Computed values

I41/a SrZnF4(001) on I4/mmm Sr2TiO4(001) | r2SCAN+rVV10 with HSE06 band edges | valence-band edge of SrZnF4 above that of Sr2TiO4 -2.97 eV | conduction-band edge of SrZnF4 above that of Sr2TiO4 1.15 eV